Task: estimate the PBEsol result for a Si atom occupying a Sn lattice site (site 3 of 3) in Ru5Sn7 in I4mm (1 in every 21 substituted).
Answer: density of electronic states g(E) within roughly 0.4 eV on either side of the Fermi level 0.696 states/eV per atom

Q: What does HSE06 give for neutral antisite Nb on the Mo sublattice (site 1 of 6) in NbMo11Al4 in Amm2 (32 atoms per supercell)?
A: The density of electronic states g(E) within roughly 0.4 eV on either side of the Fermi level is 0.305 states/eV per atom.